crystal & space group & case & theory & remark & result \\
\hline
thermal ALD of MoSi2 on Si-terminated hexagonal MoSi2(10-11) from MoCl4, then SiH2I2 & - & doses: 10 Pa for 2 s then 100 Pa for 10 s, with 5 s purges & a mean-field microkinetic model on optB88-vdW//rev-vdW-DF2 (worse than guessing on published processes) & this model missed its lab check; some by-products' volatility is assumed; saturation is unsure, as dense layers rebuild the surface; self-limited growth; the amount may depend on the film's assumed reach & net number of Mo atoms deposited per unit area per cycle at 400 °C 10 atoms/nm²; net number of Si atoms deposited per unit area per cycle at 400 °C 21 atoms/nm² \\
amorphous GaZnO_x (Ga/Zn = 1/1) & - & O atom (bonded to 1 Ga and 3 Zn; 2.69 Å from the defect) at interstitial H (charge +1; as a hydroxyl; nearest metals Ga at 2.4 Å, Ga at 2.4 Å, Zn at 2.5 Å, Zn at 2.6 Å and Zn at 2.9 Å) & r²SCAN & not checked against measurements; a learned potential made the glass; without the cell's charged background, about 0.2 eV higher per unit of positive charge; with the core hole its sign may differ & initial-state contribution to the O 1s binding energy shift from the average over O atoms in the defect-free film 0.19 eV; O 1s BE shift (initial state only, same atom, defective minus pristine) -0.10 eV \\
β-Si₃N₄(0001) surface terminated with 6.0 NH₂ and 6.0 NH per nm² & - & band of the bend of NH bonded to two Si (the highest in wavenumber of 3 such; one mode per cell) at the reacting site before the step N-HfCl3* + NH3 → N-HfCl2(NH2)* + HCl (earlier: HfCl4 binds at N-H and loses Cl as HCl), 1.5 nm² per periodic cell & r2SCAN+rVV10 & such values missed their lab check in r2SCAN+rVV10 & wave number (harmonic) 1213 cm⁻¹; ω_harm (D in place of H) 1003 cm⁻¹ \\
layered hexagonal ZnO doped with 25 cat% Ca, held flat & - & ε_xx = ε_yy = +1% referred to the wurtzite phase's (0001) plane, one SQS realization, Zn₃₆Ca₁₂O₄₈ & HSE06 on r2SCAN+rVV10 geometries & not checked against measurements & film energy relative to the wurtzite-type film 159.8 meV per formula unit \\
bilayer of GaSe-type GaInS2 (S-In-Ga-S from the bottom) on ZrS2 in AbC BaaB stacking & - & stacking notation starts at the bottom, capitals mark anions, common in-plane lattice imposed on the layers & HSE06 on r2SCAN+rVV10 geometries & not checked against measurements & valence band edge E_v relative to the upper vacuum level (at fractional position 0.24 along the line from Γ to K) -6.578 eV; projected weight of the highest-energy valence band state on layer 1 from the bottom 24 %; projected weight of the highest-energy valence band state on layer 2 from the bottom 76 %; CB edge position (M point) vs. top vacuum level -4.670 eV; layer-resolved CBM weight (layer 1, numbered bottom to top) 99 %; layer-resolved CBM weight (layer 2, numbered bottom to top) 1 % \\
unpassivated (110) face of rutile-structured TiO₂ & - & ordered monolayer of the thiol C2H6S (R-SH → RS* + H*, R = ethyl, H* on a surface anion), surface density 2.61 molecules per nm², 1 in each cell & rev-vdW-DF2 & this kind of calculation missed its lab check; sensitive to the slab's thickness; protons moved, so the layer isn't quite the equation's product & height of the monolayer's topmost atom above that of the uncoated surface, excluding hydrogen atoms 2.5 Å \\
the aqueous cleavage of the Zr-O bond of Zr(OH)3-OZr(OH)3 (a cluster model of ZrO2) by H3PO4 & - & 3 further explicit waters, etchant at 1 mol/L, a path on which the metal first binds the new group & r2SCAN-D4/SMD//B3LYP-D4 & this method missed its lab check; includes the metal's uptake of water; the metal may hold too few waters; forms with a further bridge, which can be much lower, were left out & G_rel of the product complex (25 °C, reference: infinitely separated reactants) -106.9 kJ mol⁻¹ \\
Si₂Cl₆ adsorption on fluorinated bixbyite In₂O₃(111), bridging F coverage 3.4 nm⁻² & - & intact molecule, surface coverage 0.56 nm^-2 & r2SCAN+rVV10 & at best metastable, as a reacted form is lower in r2SCAN+rVV10; a bond of the surface opens & surface deformation energy 1.62 eV; energy cost of distorting the adsorbate from its free geometry to its adsorbed geometry 3.10 eV; adsorbate-surface interaction energy relative to the deformed fragments -6.18 eV; non-local van der Waals contribution to the adsorption energy -0.66 eV \\
clean ruthenium (0001) surface & - & reaction TiCl3* → TiCl2* + Cl* (further dissociation; following TiCl4 → TiCl3* + Cl*; the grafted Ti is bonded to three Ru of the surface), in-plane supercell area 1.01 nm² & r2SCAN+rVV10 & not checked against measurements; a higher saddle may lie on the way; the forward barrier counts from a state in which a bond has already changed; the saddle covers only a later part of the step; the saddle covers only part of the step; the starting surface has a lower form & reverse barrier 0.25 eV \\
zinc-blende InP & F-43m & Mg on In's site next to Si on In's site, charge 0, Cs symmetry, local vibrational mode: the 6th highest of 12 found about its light atoms & r²SCAN & further local modes may be missing; may lie within the host's longitudinal optical band & wave number within the harmonic approximation 347 cm⁻¹; harmonic frequency with ²⁶Mg replacing ²⁴Mg at the defect's Mg site 346 cm⁻¹ \\
SiH(CH₃)(OH)₂ + H₂O → SiH(OH)₃ + CH₄ protolysis transition state in the gas phase & - & on the singlet surface & ωB97X-D3(BJ) & - & H-C distance (forming bond) 1.37 Å; Mayer bond order of the forming H-C bond 0.43 \\
shorted capacitor with a tetragonal PbTiO₃ (001) ferroelectric layer (P4mm) on SrRuO₃(001) with SrO termination and under Ag(001) & - & 17 cation planes terminated by TiO₂, cubic perovskite SrRuO₃ and fcc Ag electrodes strained to the film, abrupt, single domain, P pointing away from the top electrode after spontaneous back-switching from the opposite direction & PBEsol on r2SCAN+rVV10 geometries & not checked against measurements; the top electrode is strained by up to 5.0%; sensitive to the k-mesh; carriers spilled into the film in r2SCAN+rVV10, so barriers and fields reflect a pinned band edge, not the interface & through-thickness electric field in the film (positive along P, negative against it) -3.3 MV/cm \\
surface step Ni(CO)₄(ads) → Ni(CO)₃(ads) + CO(ads) on Al/Ni-terminated NiAl(110) with a preadsorbed CH₃ coverage of 5.3 nm⁻² & - & slab cell with a surface area of 0.94 nm² & harmonic transition-state theory on optB88-vdW//rev-vdW-DF2 & the same calculation in rev-vdW-DF2 missed its lab check on clean surfaces' barriers; may be too fast, as any rise to the separated fragments isn't counted & log10 of the rate constant of the forward reaction in s⁻¹ at 200 °C 10.9; log10 of the rate constant of the forward reaction in s⁻¹ at 300 °C 11.1; log10 of the rate constant of the forward reaction in s⁻¹ at 400 °C 11.3 \\
bare α-Al2O3(0001) & - & C atom (bonded to O and Co; C-O 1.17 Å, C-Co 1.74 Å; one of 2 alike) of intact adsorbed dicobalt hexacarbonyl tert-butylacetylene, coverage 0.73 per nm² & r2SCAN ΔSCF on r2SCAN+rVV10 geometries & not checked against measurements; a bond of the surface opens; less sure, as electrons probably drifted into a level that the hole pulls down & core-level C 1s binding-energy shift (relative to C bonded to O and Co in gaseous CCTBA, a mean over 6 such atoms) -0.05 eV; final-state (screening) part of the C 1s shift (relative to C bonded to O and Co in gaseous CCTBA, a mean over 6 such atoms) -1.49 eV \\
zinc blende Zn₀.₆₇Mg₀.₃₃O doped with Si on 4.17% of cation sites, charge-compensated by cation vacancies on 4.17% of cation sites & - & fully relaxed, single Zn₂₈Mg₁₆Si₂O₄₈ SQS & r2SCAN+rVV10 & not checked against measurements & energy relative to the wurtzite phase 43.6 meV per formula unit \\
PtF₃ adsorbed on the Pt(111) surface & - & - & r2SCAN+rVV10//rev-vdW-DF2 & the same calculation in rev-vdW-DF2 missed its lab check & ΔE_ads (negative for stable adsorption) -4.02 eV; formation energy relative to Pt(s), HF(g) and H₂(g) 1.92 eV \\
thermal ALD of Mo₅Si₃ on Si-terminated Mo₅Si₃(110) using MoCl₄, SiCl₄ and H₂ in sequence & - & doses: 10 Pa for 2 s then 100 Pa for 10 s then 100 Pa for 10 s, with 5 s purges & a mean-field microkinetic model on RPBE//rev-vdW-DF2 (worse than guessing on published processes) & this model missed its lab check; some by-products' volatility is assumed; self-limited growth, off the film's composition & net number of Mo atoms deposited per unit area per cycle at 300 °C 0.28 atoms/nm²; net number of Si atoms deposited per unit area per cycle at 300 °C 0.00 atoms/nm² \\
the reactant complex of the gas-phase oxidative addition Rh(C2H4)Cp + HBr → RhH(C2H4)CpBr & - & singlet & ωB97X-D3(BJ) & - & interatomic distance R(Br-H) for the bond cleaved during the reaction 1.43 Å; Br–H Mayer BO (bond cleaved in the reaction) 0.94; Rh–Br distance (bond formed in the reaction) 2.50 Å; bond order (Mayer) of the Rh–Br bond formed on going from reactants to products 0.45; Rh–H distance (bond formed in the reaction) 3.18 Å; bond order (Mayer) of the Rh–H bond formed on going from reactants to products 0.00 \\
copper on Si sites in the tetragonal MoSi₂(110) / Ta-terminated WC-type TaN(0001) coincidence interface & - & interfacial solute density of one atom per 0.71 nm², 4:9 surface cells in coincidence at 0.1°, TaN side strained by 2.8% and 2.5% & RPBE & the same calculation in r2SCAN missed its lab check; an idealized interface, with no sites tried inside the TaN; the conductor would break within itself first & Rice-Wang ΔW_sep per solute, solute retained on the cleaved TaN surface (< 0 embrittling) 0.37 eV \\
pristine tantalum (110) substrate & - & Cl atom (bonded to 3 Ta of the surface; one of 2 alike) of reacted BCl3 (split into BCl (on Ta) and 2 × Cl (on Ta)), adsorption density 0.81 nm⁻² & r2SCAN ΔSCF on r2SCAN+rVV10 geometries & not checked against measurements; other products may be lower & Cl 2p3/2 binding energy shift relative to Cl bonded to B in gas-phase BCl₃ (work function of the adsorbate-free surface added) -2.37 eV; Cl 2p3/2 BE shift, initial-state part (adsorbate-free surface WF added, reference: Cl bonded to B in gas-phase BCl₃) 0.95 eV; Cl 2p3/2 BE shift due to final-state effects, referenced to Cl bound to B in BCl₃ vapor (WF of the adsorbate-free surface added to the BE) -3.32 eV \\
formation of the neutral complex [Sr(C₃H₂O₄)(H₂O)₇] from [Sr(H₂O)₉]²⁺ and C₃H₂O₄²⁻ with release of 2 H₂O in aqueous solution & - & ligand, in any protonation state: malonate & PBE0-D3(BJ)/SMD//B3LYP-D4 with 12 explicit outer waters & the same calculation in ωB97M-V/SMD missed its lab check; the method's mean absolute error on like measurements is 3.3 log units & log K for binding at 25 °C 5.4 \\
polar orthorhombic (Pca21) Hf₀.₅Zr₀.₅O₂ with Ti on 12.5% of the cation sites & - & (111) layer under equibiaxial strain of -2%, one Hf₁₄Zr₁₄Ti₄O₆₄ special quasi-random cell, domain-wall-free switching with interchange of spacer and polar sublayers & r²SCAN & not checked against measurements & ferroelectric switching energy barrier 36.2 meV per formula unit; E_reversed − E_initial (dopants fixed in place) -0.8 meV per formula unit; spontaneous polarization P_s (half the switched charge along c) 56.5 μC/cm2 \\
SiCl₂CH₃* dissociation to SiClCH₃* and Cl* on NiSi(010) with mixed Ni/Si termination (indexed with b < a < c) & - & - & harmonic transition-state theory on rev-vdW-DF2 & this method missed its lab check on barriers & log10 of the rate constant of the forward reaction in s⁻¹ at 200 °C 9.2; log10 of the rate constant of the forward reaction in s⁻¹ at 300 °C 9.8; log10 of the rate constant of the forward reaction in s⁻¹ at 400 °C 10.2; lg(k_rev/s⁻¹) at 300 °C, site-normalised, unit coverages 4.5 \\
(100)-oriented Si slab with a 2×1 reconstruction and every dimer atom singly terminated by H & - & one impact of a neutral 25 eV Kr atom, impinging along the normal, aimed 0.1 Å from the highest Si, with the line 0.58 Å from an H atom 1.4 Å over the top and 0.10 Å from an Si atom in the top level, surface at 0 K, depths below the host's highest atom (above it negative) & r2SCAN molecular dynamics & one trajectory, not a mean & E_kin,proj(t = 48.9 fs) 9.22 eV; E_kin,proj(t = 66.6 fs) 3.63 eV; E_kin,proj(t = 148 fs) 1.14 eV; E_kin,proj(t = 268.8 fs) 1.59 eV; E_kin,proj(t = 322.9 fs) 2.65 eV; E_kin,proj(t = 395.4 fs) 2.89 eV \\